Calculated properties

Task: estimate the PET-OMAD-S (machine-learned potential) result for Ge3 Si2 Sn1 (space group Cm).
Answer: bulk modulus 65 GPa

Q: What does PET-OMat-S (machine-learned potential) give for CaZnBr2 (space group R-3m)?
A: The bulk modulus is 5 GPa.

Q: What does DFT-PBEsol give for Cs1 Rb1 Te1 (space group P4/nmm)?
A: The bulk modulus is 12 GPa.

Q: What does GFN1-xTB (tight binding) give for In4GaP5 (space group R3m)?
A: The bulk modulus is 69 GPa.